Simulation summary

According to r2SCAN meta-GGA, Heusler Co$_2$FeGe (space group Fm$\bar{3}$m) (uniaxially strained by +1.6% along [111], zero transverse strain) has a softest optical mode frequency at q = 0 (negative if unstable) of 200.8 cm^-1.
At the GFN1-xTB (tight binding) level, Pd$_7$Ti (space group Fm$\bar{3}$m) (+3% isotropic strain within the (001) plane) shows a softest optical mode frequency at q = 0 (negative if unstable) of 26.84 cm^-1.
At the PET-OMat-S (machine-learned potential) level, CuNi$_2$Ru (space group P$\bar{6}$m2) (-0.5% isotropic strain within the (11$\bar{2}$0) plane) shows a softest optical mode frequency at q = 0 (negative if unstable) of 95.53 cm^-1.
According to PET-OMat-S (machine-learned potential), iron tetranitride (FeN$_4$) (space group P$\bar{1}$) (-2% isotropic strain within the (001) plane) has a softest optical mode frequency at q = 0 (negative if unstable) of 364.4 cm^-1.